Calculated properties

formula; case; theory; remark; result
RuOF3 adsorbed on Ru(0001); -; rev-vdW-DF2; -; "adsorption-induced change in zero-point energy 0.03 eV; net Bader charge of the adsorbate -1.19 e; ΔΦ upon adsorption (1 adsorbate per 1.02 nm²) 0.67 eV; largest harmonic frequency of the adsorbed species 637 cm-1"
Al(CH3)ClF adsorbed on Al-terminated Al3Ta(110); -; rev-vdW-DF2; -; "adsorption-induced change in zero-point energy 0 eV; net Bader charge of the adsorbate -0.85 e; ΔΦ upon adsorption (1 adsorbate per 1.4 nm²) 0.27 eV; largest harmonic frequency of the adsorbed species 2997 cm-1"
Hacac on Cu(111); Hacac: acetylacetone (enol); rev-vdW-DF2; -; "adsorption-induced change in zero-point energy -0.01 eV; net Bader charge of the adsorbate -0.07 e; ΔΦ upon adsorption (1 adsorbate per 0.9 nm²) -0.98 eV; largest harmonic frequency of the adsorbed species 3123 cm-1"
Al(CH3CH(CH2)CH3)2Br adsorbed on Al-terminated γ-TiAl(110); -; rev-vdW-DF2; some starts fell apart, so it may be short-lived; "adsorption-induced change in zero-point energy -0.01 eV; net Bader charge of the adsorbate -0.96 e; ΔΦ upon adsorption (1 adsorbate per 1.83 nm²) -0.01 eV; largest harmonic frequency of the adsorbed species 2999 cm-1"
atomic Cl adsorbed on Si-terminated PtSi(011) (axes b < a < c); -; rev-vdW-DF2; -; "adsorption-induced change in zero-point energy 0.03 eV; net Bader charge of the adsorbate -0.72 e; ΔΦ upon adsorption (1 adsorbate per 1.58 nm²) 0.07 eV; largest harmonic frequency of the adsorbed species 335 cm-1"
atomic Cl adsorbed on Mo/N-terminated β-Mo2N(001); -; rev-vdW-DF2; -; "adsorption-induced change in zero-point energy 0.03 eV; net Bader charge of the adsorbate -0.61 e; ΔΦ upon adsorption (1 adsorbate per 1.08 nm²) 0.21 eV; largest harmonic frequency of the adsorbed species 227 cm-1"
N2_ads on molybdenum (110); -; rev-vdW-DF2; -; "adsorption-induced change in zero-point energy 0.02 eV; net Bader charge of the adsorbate -1.41 e; ΔΦ upon adsorption (1 adsorbate per 1.12 nm²) 0.04 eV; largest harmonic frequency of the adsorbed species 1111 cm-1"
CoI2 adsorbed on Co(0001); -; rev-vdW-DF2; -; "adsorption-induced change in zero-point energy 0.02 eV; net Bader charge of the adsorbate -0.31 e; ΔΦ upon adsorption (1 adsorbate per 0.85 nm²) -0.71 eV; largest harmonic frequency of the adsorbed species 205 cm-1"
RuCl3* on mixed Ru/Si-terminated RuSi(110) (CsCl structure); -; rev-vdW-DF2; -; "adsorption-induced change in zero-point energy 0.05 eV; net Bader charge of the adsorbate -1.01 e; ΔΦ upon adsorption (1 adsorbate per 0.97 nm²) 0.89 eV; largest harmonic frequency of the adsorbed species 351 cm-1"
NbF4* on Si-terminated NbSi2(10-12); -; rev-vdW-DF2; some starts fell apart, so it may be short-lived; "adsorption-induced change in zero-point energy 0.03 eV; net Bader charge of the adsorbate -0.65 e; ΔΦ upon adsorption (1 adsorbate per 1.53 nm²) 0.24 eV; largest harmonic frequency of the adsorbed species 664 cm-1"
IrH(PF3)4 adsorbed on Si-terminated IrSi(011) (axes b < a < c); -; rev-vdW-DF2; -; "adsorption-induced change in zero-point energy 0.01 eV; net Bader charge of the adsorbate -0.79 e; ΔΦ upon adsorption (1 adsorbate per 1.57 nm²) 0.10 eV; largest harmonic frequency of the adsorbed species 2078 cm-1"
C2H2 adsorbed on W(110); -; rev-vdW-DF2; -; "adsorption-induced change in zero-point energy 0.07 eV; net Bader charge of the adsorbate -1.25 e; ΔΦ upon adsorption (1 adsorbate per 1.14 nm²) -0.32 eV; largest harmonic frequency of the adsorbed species 2953 cm-1"
AlF3_ads on iridium (111); -; rev-vdW-DF2; -; "adsorption-induced change in zero-point energy 0.02 eV; net Bader charge of the adsorbate 0.00 e; ΔΦ upon adsorption (1 adsorbate per 1.03 nm²) 0.69 eV; largest harmonic frequency of the adsorbed species 835 cm-1"
NH3 on Si-terminated hexagonal MoSi2(10-11); -; rev-vdW-DF2; -; "adsorption-induced change in zero-point energy 0.12 eV; net Bader charge of the adsorbate -0.01 e; ΔΦ upon adsorption (1 adsorbate per 1.07 nm²) -0.83 eV; largest harmonic frequency of the adsorbed species 3390 cm-1"
atomic Br adsorbed on Si/Ti-terminated C54-TiSi2(131) (axes a < b < c); -; rev-vdW-DF2; -; "adsorption-induced change in zero-point energy 0.02 eV; net Bader charge of the adsorbate -0.55 e; ΔΦ upon adsorption (1 adsorbate per 1.11 nm²) 0.52 eV; largest harmonic frequency of the adsorbed species 186 cm-1"
SiI3CH2CHCH2* on Si-terminated NiSi2(111); -; rev-vdW-DF2; -; "adsorption-induced change in zero-point energy 0.02 eV; net Bader charge of the adsorbate -1.12 e; ΔΦ upon adsorption (1 adsorbate per 1.15 nm²) -0.19 eV; largest harmonic frequency of the adsorbed species 2961 cm-1"
Ni(EtCp)2 adsorbed on Ni-terminated δ-Ni2Si(100) (axes b < a < c); -; rev-vdW-DF2; -; "adsorption-induced change in zero-point energy 0 eV; net Bader charge of the adsorbate 0.01 e; ΔΦ upon adsorption (1 adsorbate per 1.57 nm²) -0.90 eV; largest harmonic frequency of the adsorbed species 3150 cm-1"
CH3NH2 adsorbed on Al/Sc-terminated Al3Sc(111); -; rev-vdW-DF2; -; "adsorption-induced change in zero-point energy 0.07 eV; net Bader charge of the adsorbate -0.02 e; ΔΦ upon adsorption (1 adsorbate per 1.16 nm²) -0.68 eV; largest harmonic frequency of the adsorbed species 3397 cm-1"
Cu(acac)2 adsorbed on Al-terminated θ-CuAl2(001); acac: acetylacetonate; rev-vdW-DF2; a bond is so stretched that an adsorbate may be little more than its pieces; "adsorption-induced change in zero-point energy -0.08 eV; net Bader charge of the adsorbate -3.52 e; ΔΦ upon adsorption (1 adsorbate per 1.83 nm²) -0.54 eV; largest harmonic frequency of the adsorbed species 3099 cm-1"
Si2H6 adsorbed on Si-terminated CoSi2(111); -; rev-vdW-DF2; an adsorbed state has a lower form, perhaps behind a barrier; "adsorption-induced change in zero-point energy 0.02 eV; net Bader charge of the adsorbate -0.04 e; ΔΦ upon adsorption (1 adsorbate per 1.12 nm²) -0.03 eV; largest harmonic frequency of the adsorbed species 2152 cm-1"
CH3CH(CH3)NCH2 adsorbed on Ni/Si-terminated NiSi(010) (axes b < a < c); -; rev-vdW-DF2; -; "adsorption-induced change in zero-point energy 0.06 eV; net Bader charge of the adsorbate -1.26 e; ΔΦ upon adsorption (1 adsorbate per 1.16 nm²) -0.66 eV; largest harmonic frequency of the adsorbed species 3016 cm-1"
CH2NH adsorbed on Si-terminated MnP-type RhSi(011) (axes b < a < c); -; rev-vdW-DF2; -; "adsorption-induced change in zero-point energy 0.08 eV; net Bader charge of the adsorbate -1.16 e; ΔΦ upon adsorption (1 adsorbate per 1.58 nm²) -0.32 eV; largest harmonic frequency of the adsorbed species 3381 cm-1"
Zn(C2H5)(1,1,1,5,5,5-hexafluoro-2,4-pentanedionate) on the Rh(111) surface; hfac: hexafluoroacetylacetonate; rev-vdW-DF2; -; "adsorption-induced change in zero-point energy -0.08 eV; net Bader charge of the adsorbate -0.66 e; ΔΦ upon adsorption (1 adsorbate per 1.57 nm²) -0.04 eV; largest harmonic frequency of the adsorbed species 3053 cm-1"
cyclo[CH(SiH3)CHCHCHCH] adsorbed on Si-terminated TiSi(210) (axes b < c < a); -; rev-vdW-DF2; -; "adsorption-induced change in zero-point energy 0 eV; net Bader charge of the adsorbate -0.59 e; ΔΦ upon adsorption (1 adsorbate per 0.97 nm²) -0.32 eV; largest harmonic frequency of the adsorbed species 3134 cm-1"
TaBr4_ad on N-term. ε-TaN(10-11); -; rev-vdW-DF2; some starts fell apart, so it may be short-lived; "adsorption-induced change in zero-point energy 0.02 eV; net Bader charge of the adsorbate -0.51 e; ΔΦ upon adsorption (1 adsorbate per 1.12 nm²) 0.62 eV; largest harmonic frequency of the adsorbed species 214 cm-1"
HN(CH3)2* on Al-terminated RuAl(100); -; rev-vdW-DF2; -; "adsorption-induced change in zero-point energy 0.07 eV; net Bader charge of the adsorbate -0.14 e; ΔΦ upon adsorption (1 adsorbate per 1.07 nm²) -0.79 eV; largest harmonic frequency of the adsorbed species 3268 cm-1"
SiCl3I(ads) on CoSi(100) with Co/Si termination; -; rev-vdW-DF2; -; "adsorption-induced change in zero-point energy 0.01 eV; net Bader charge of the adsorbate 0.01 e; ΔΦ upon adsorption (1 adsorbate per 1.17 nm²) -0.50 eV; largest harmonic frequency of the adsorbed species 577 cm-1"
MoO2Cl2* on Si-terminated Mo3Si(110); -; rev-vdW-DF2; -; "adsorption-induced change in zero-point energy 0.02 eV; net Bader charge of the adsorbate -2.79 e; ΔΦ upon adsorption (1 adsorbate per 1.35 nm²) 0.48 eV; largest harmonic frequency of the adsorbed species 626 cm-1"
SiI3CH3 adsorbed on Si-terminated t-WSi2(112); -; rev-vdW-DF2; -; "adsorption-induced change in zero-point energy 0.01 eV; net Bader charge of the adsorbate 0.03 e; ΔΦ upon adsorption (1 adsorbate per 1.24 nm²) -0.76 eV; largest harmonic frequency of the adsorbed species 3040 cm-1"
Hdmap adsorbed on Al/Ni-terminated NiAl(110); Hdmap: 1-dimethylamino-2-propanol; rev-vdW-DF2; -; "adsorption-induced change in zero-point energy 0.02 eV; net Bader charge of the adsorbate -0.13 e; ΔΦ upon adsorption (1 adsorbate per 0.94 nm²) -1.56 eV; largest harmonic frequency of the adsorbed species 3021 cm-1"
CH3CCH(ads) on IrAl(110) with Al/Ir termination; -; rev-vdW-DF2; -; "adsorption-induced change in zero-point energy 0.08 eV; net Bader charge of the adsorbate -0.97 e; ΔΦ upon adsorption (1 adsorbate per 1.02 nm²) -0.55 eV; largest harmonic frequency of the adsorbed species 3005 cm-1"